crystal, space group, system, method, remark, result, experimental value
dissociation of adsorbed H2O2 into adsorbed OOH and H on Cu(111), -, -, optB88-vdW//rev-vdW-DF2, "the same calculation in rev-vdW-DF2 missed its lab check; a lower path, on which other bonds change too, may exist", energy barrier for the surface reaction from the adsorbed initial state 0.88 eV; transition-state energy referenced to the vapor-phase reactant 0.46 eV, -
InGaZnO4 quenched into the amorphous state at 3 K ps⁻¹, -, "Zn atom (bonded to 4 O; 3.64 Å from the defect) at an O vacancy holding one H (charge -1; as H on metal; the missing O was bonded to 2 In and 1 Zn; nearest metals In at 1.8 Å, In at 1.8 Å, Zn at 2.0 Å, Ga at 3.0 Å and Ga at 3.4 Å)", LAK on r2SCAN geometries, "such values missed their lab check; a learned potential made the glass; metals trap two of the electrons, and in HSE06 such forms are almost never as stable as charge +1", electric quadrupole interaction constant C_Q(⁶⁷Zn) 30.7 MHz, -
Pt5Ga3, Cmmm, "r2SCAN structure, axes c < a < b", PBEsol + Boltzmann transport with a constant mean free path, not checked against measurements; the lattice has imaginary phonons at 295 K in one or more functionals, "transverse ordinary magnetoresistance Δρ/ρ0 (three-axis mean, B × mean free path = 100 T·nm) 1.1 %; transverse ordinary magnetoresistance Δρ/ρ0 (three-axis mean, B × mean free path = 1000 T·nm) 30 %; three-axis-averaged longitudinal orbital magnetoresistance at Bλ = 100 T·nm 0.65 %; three-axis-averaged longitudinal orbital magnetoresistance at Bλ = 1000 T·nm 19 %", -
a-In–Ga–Zn–O with cation ratio In:Ga:Zn = 3:1:2, -, "In atom (neighbours O at 2.08, 2.12, 2.15, 2.16 and 2.24 Å; nearest metal Zn at 3.17 Å; 2.75 Å from the defect) at interstitial H (charge 0; as H on metal; nearest metals Zn at 1.8 Å, In at 2.3 Å, In at 2.8 Å, Zn at 3.0 Å and Ga at 3.1 Å)", r²SCAN, a learned potential made the glass; the structure isn't a minimum in HSE06; this method's Ga and In couplings were 30 to 70% too small in two measured radicals; the isotropic part lacks core polarization; this form is never the stable one in HSE06, ¹¹⁵In isotropic hyperfine coupling constant -68.5 MHz; weakest principal hyperfine coupling to the indium-115 nucleus -66.9 MHz; ¹¹⁵In hyperfine interaction along the principal axis of second-strongest coupling -67.7 MHz; ¹¹⁵In HFCC (largest-magnitude principal component) -71.0 MHz, -
Sc, "P6_3/mmc, #194", slip by 1/3[1-100] on (0001), RPBE on r2SCAN geometries, not checked against measurements, "γus (normal relaxation only) 228 mJ/m²; γ-surface energy at the full slip vector, atoms relaxed only perpendicular to the slip plane 165 mJ/m²", -
aluminum arsenide AlAs, -, -, r²SCAN, -, lattice parameter a 5.677 Å, a = 5.66 Å (298 K)
rhodium silicide Rh2Si, "Pnma, #62", Cl substitutional on Si (Cl_{Si}), r2SCAN + defect scattering theory, not checked against measurements, "isotropic average of the dilute-limit defect resistivity per at.% 45.8 μΩ cm per at.%; Δρ0,a/c in the dilute limit 51.4 μΩ cm per at.%; b-axis residual resistivity per atomic percent in the dilute limit 46.9 μΩ cm per at.%; c-axis residual resistivity per atomic percent in the dilute limit 39.2 μΩ cm per at.%", -
gas-phase dissociative electron attachment e⁻ + Zr(CH2Ph)Cl3 → ZrCl3⁻ + CH2Ph, -, -, B2GP-PLYP-D3(BJ)//ωB97X-D3(BJ), not checked against measurements; a ground state's spin is unsure; spin-contaminated, thermodynamic threshold (T = 0 K) 1.70 eV, -
gaseous GeHEt3⁺, -, "doublet, cation of: triethylgermane", ωB97X-D3(BJ), -, zero point energy (ZPE) 5.521 eV, -
gas-phase C2H4⁺ formation via e⁻ + Pt(C2H4)(CO)2 → Pt(CO)2 + C2H4⁺ + 2e⁻, -, -, r2SCAN-D4//ωB97X-D3(BJ), not checked against measurements, thermodynamic threshold (T = 0 K) 11.43 eV, -
amorphous In-Ga oxide (In:Ga = 1:1), -, "In atom (neighbours O at 2.07, 2.10, 2.10, 2.29, 2.32 and 2.55 Å; nearest metal Ga at 3.18 Å; 4.02 Å from the defect) at an O vacancy (charge +1; the missing O was bonded to 3 Ga; nearest metals Ga at 1.8 Å, Ga at 2.0 Å, Ga at 2.5 Å, In at 3.4 Å and Ga at 3.9 Å)", r²SCAN, not checked against measurements; a learned potential made the glass; it may ionize in a larger cell; this method's Ga and In couplings were 30 to 70% too small in two measured radicals; the isotropic part lacks core polarization; this form is never the stable one in HSE06, ¹¹⁵In isotropic hyperfine coupling constant 172 MHz; weakest principal hyperfine coupling to the indium-115 nucleus 167 MHz; ¹¹⁵In hyperfine interaction along the principal axis of second-strongest coupling 168 MHz; ¹¹⁵In HFCC (largest-magnitude principal component) 181 MHz, -
Os2Al3 intermetallic, "I4/mmm, #139", -, RPBE + Boltzmann transport, the same calculation in r2SCAN missed its lab check, ρph along the a axis at 673 K 28.5 μΩ·cm; phonon-limited electrical resistivity along c at 673 K 127 μΩ·cm; orientationally averaged phonon-limited resistivity at 673 K 38.5 μΩ·cm, -
transition state of the gas-phase reaction Hf(CH3O)(MeCp)2(CH3) + HOSiH2OSiH2OH → Hf(OSiH2OSiH2OH)(CH3O)(MeCp)2 + CH4, -, singlet path; second reactant: a molecular model of a pair of neighbouring silanols; surface modeled: silica, ωB97X-D3(BJ), -, length of the breaking Hf–C bond 2.52 Å; Hf–C Mayer BO (bond being broken) 0.74; length of the breaking H–O bond 1.06 Å; H–O Mayer BO (bond being broken) 0.58; distance between the Hf and O atoms of the bond being made 2.31 Å; Mayer bond order between the bond-forming Hf and O atoms 0.38, -
Cu interstitial in a-Ta75Si25, -, "initially placed in the largest voids and relaxed, averaged over sites", r²SCAN, a learned potential made the glass, Cu Bader charge at the local minimum -0.93 e; Bader volume of Cu at its equilibrium site 13.5 Å3; atomic magnetic moment of Cu at a local energy minimum 0.0 μB; equilibrium distance between Cu and the closest atom 2.29 Å, -
gas-phase reaction VO(NH2)3 → VO(NH2)2 + NH2, -, -, ωB97M-V//PBE0-D3(BJ), not checked against measurements, "bond dissociation enthalpy, ΔH_298 286.8 kJ/mol; reaction free energy at 298 K and 1 bar 238 kJ/mol; reaction free energy at 500 K and 1 bar 205 kJ/mol; reaction free energy at 700 K and 1 bar 173 kJ/mol", -
In2O3 (amorphous), -, "In atom (bonded to 6 O; 3.78 Å from the defect) at an O vacancy holding two H (charge 0; as two H on metals; the missing O was bonded to 4 In; nearest metals In at 2.1 Å, In at 2.4 Å, In at 2.7 Å, In at 2.8 Å and In at 3.5 Å)", HSE06 on r2SCAN geometries, "such values missed their lab check, which had only other elements; a learned potential made the glass; includes a lasting rearrangement of the glass", ¹¹⁵In nuclear quadrupole coupling constant (C_Q) 170 MHz, -
monoclinic HfO2, P21/c, "S on O's site, on the O site with 3 Hf neighbours at a mean 2.08 Å, net spin 0 μB at charge +8 and 1 μB at charge +7", r²SCAN, it has rearranged away from the named sites; the same atoms are lower as another defect; one charge is never the lowest (negative U); an unsure charge correction; this method missed its lab check, (+8/+7) level relative to the valence band maximum 0.39 eV; (+8/+7) level's depth below the conduction band minimum 4.19 eV, -
OSiO* → SiO* + O* on Co/Si-terminated CoSi(100), -, -, rev-vdW-DF2, not checked against measurements, reaction energy with each species adsorbed separately 0.56 eV, -
Si3Ge (space group P-4m2) in which B replaces 1.56% of the Ge atoms (1.9×10²⁰ cm⁻³), -, "long-range-ordered alloy, regularly spaced neutral dopants, constrained to the pristine r2SCAN cell, no SO coupling", r²SCAN, not checked against measurements, impurity scattering potential for holes (rms matrix element times cell volume) at q = 0.40 Å⁻¹ and 0.08 eV from the valence band edge 58 eV Å³, -
AlH2* → AlH* + H* on Al/Rh-terminated RhAl(110), -, -, r2SCAN+rVV10//rev-vdW-DF2, this method puts whole depositions too far uphill, reaction energy with each species adsorbed separately -0.04 eV, -
wurtzite CdSe, P63mc, Ru on Cd's site, DD-RSH-CAM, "spin-orbit coupling matters here, and is left out; less sure for a partly filled d or f shell; a charge may not be stable", (+2/+1) level relative to the valence band maximum 0.18 eV; (+2/+1) level's depth below the conduction band minimum 1.92 eV, -
parallel bilayer of H-WTe2 on H-MoTe2 in AbA CaC stacking, -, "stacking sequence read from the bottom up, capital letters denote anions, lattice-matched by strain", optB86b-vdW, not checked against measurements, Ev vs. top-surface vacuum level -4.866 eV; E_CBM w.r.t. the vacuum above the top surface -3.823 eV, -
5-layer stack of BN in Ab Ca Ac Cb Bc stacking, -, "anion positions in capital letters, lowest atomic plane first", rev-vdW-DF2, not checked against measurements, avg. ESP at layer 2 atoms minus avg. ESP at layer 1 atoms (bottom-up numbering) -105.0 mV; avg. ESP at layer 3 atoms minus avg. ESP at layer 2 atoms (bottom-up numbering) 1.4 mV; avg. ESP at layer 4 atoms minus avg. ESP at layer 3 atoms (bottom-up numbering) 135.0 mV; avg. ESP at layer 5 atoms minus avg. ESP at layer 4 atoms (bottom-up numbering) -24.3 mV, -
"disordered RuO2 layer on Ru(0001), with 3.8 OH per nm² (a model of ruthenium's native oxide)", -, "reaction O-H* + MoF6 → O-MoF5* + HF, 1.57 nm² cell, gas at 10 Pa", transition-state theory on rev-vdW-DF2//r2SCAN+rVV10, not checked against measurements; its electronic state is in doubt; one patch of a glass that a learned potential made; the reference surface relaxed to a lower form, Arrhenius activation energy for desorption of the gaseous product at 250 °C 0.56 eV; log10 k in s⁻¹ for the product desorption step at 250 °C 10.4, -
wurtzite AlN with Ca on 16.7% of the cation sites and Hf on 16.7% of the cation sites, -, "(0001) film at -3% biaxial strain, one quasi-random Al32Ca8Hf8N48 cell", r²SCAN, not checked against measurements, "open-circuit LA velocity along c, vL^D 7.85 km/s", -
an isolated pair of neutral N and P atoms, -, "lowest electronic state found, head-on collision, by centre-of-mass energy", scalar-relativistic MP2, not checked against measurements, distance of closest approach at 1 eV 1.155 Å; distance of closest approach at 3 eV 1.126 Å; distance of closest approach at 10 eV 1.050 Å; distance of closest approach at 30 eV 0.926 Å; distance of closest approach at 100 eV 0.723 Å; distance of closest approach at 300 eV 0.4933 Å, -
NiSi, Pnma, "free-standing 1.84 nm thick (010) film, 11 atomic layers, with 3.5 N atoms/nm² adsorbed in an ordered layer on the top face", r²SCAN, -, separation of atomic planes 1 and 2 from the top after relaxation 1.630 Å; separation of atomic planes 2 and 3 from the top after relaxation 1.663 Å; separation of atomic planes 3 and 4 from the top after relaxation 1.666 Å, -
HfO2:Y (12.5 cat%) in the monoclinic P21/c phase with compensating V_O on 3.12% of sites, -, "zero external stress, random alloy modelled by one Hf28Y4O62 SQS", r2SCAN+rVV10, -, direction-averaged clamped-strain static permittivity 17.1; smallest principal component of the clamped static dielectric tensor 14.8; intermediate principal static dielectric constant at constant strain 17.5; largest principal static dielectric constant at fixed strain 18.9, -
cyclo-C(CH2CH3)CH2CH2CH2CH_ads at the Mo(110) surface, -, -, optB88-vdW//rev-vdW-DF2, the same calculation in rev-vdW-DF2 missed its lab check, Ead (negative = bound) -1.62 eV; formation energy ΔEf with respect to gaseous CH4 and H2 4.26 eV, -
adsorption of H2 on Ta-terminated θ-TaN(0001) (bare), -, "coverage 1.12 per nm², reacted: split into 2 × H (on Ta), 1 H-H bond opened", r2SCAN+rVV10, "the surface is metastable, as it has a lower form", Σq_Bader over the original adsorbate atoms -1.33 e; work function change upon adsorption -0.05 eV, -
gallium nitride GaN, "P6_3mc, #186", "ordered alloy with Cd on 1 of 8 Ga sites, wurtzite-type, uncharged Ga7CdN8 cell in space group P3m1, under pure shear stress along [-12-10] on (10-10), remaining stresses relaxed", GGA-PBEsol, -, true shear stress at a shear strain of 1.4% 1.05 GPa; true shear stress at a shear strain of 3.5% 2.62 GPa; true shear stress at a shear strain of 7% 5.20 GPa; true shear stress at a shear strain of 10.5% 7.72 GPa; true shear stress at a shear strain of 14% 10.1 GPa; true shear stress at a shear strain of 17.5% 12.2 GPa, -
pair of neutral Zr and Re atoms in vacuum, -, "zero of energy at infinitely separated atoms, lowest electronic state obtained", scalar-relativistic MP2, "not checked against measurements; lacks spin-orbit coupling, which matters here", interaction energy ΔE_int at 1.1 Å 131.2 eV; interaction energy ΔE_int at 1.2 Å 77.60 eV; interaction energy ΔE_int at 1.3 Å 44.28 eV, -